CuPt-ordered InGaAs2 in R3m | r2SCAN meta-GGA | cell volume per atom 25.6 Å3/atom
CoNi4Ir7 intermetallic in Cmmm, no. 65 | r2SCAN meta-GGA | electronic density of states near the Fermi level (within about 0.4 eV) 1.301 states/eV per atom
ScHfRuCo in P4mm | SevenNet-l3i5 (machine-learned potential) | cell volume per atom 16.3 Å3/atom
V2Rh intermetallic in C2/m, no. 12 | HSE06 hybrid DFT | formation energy per atom -0.39 eV/atom
EuAuAs in P63/mmc | SevenNet-0 (machine-learned potential) | cell volume per atom 24.3 Å3/atom
LaYPt4Ga4 in P4mm, 1 + 1 superlattice | r2SCAN meta-GGA | cell volume per atom 18.8 Å3/atom
Be8CoIrAl2 intermetallic in P-4m2, no. 115, superlattice period 2 + 2 | r2SCAN meta-GGA | lowest photon energy hν with α ≥ 10 μm⁻¹ 1.089 eV | reflectivity R(λ = 589 nm) 47.99 % | 589 nm refractive index 4.719 | extinction coefficient κ (λ = 589 nm) 1.894 | 193 nm refractive index 2.085 | extinction coefficient κ (λ = 193 nm) 2.625
Nb2AgRuIr2Cu2 in Pmmm, no. 47, superlattice period 1 + 1 | PET-MAD-S 1.6 (machine-learned potential) | compression modulus 207 GPa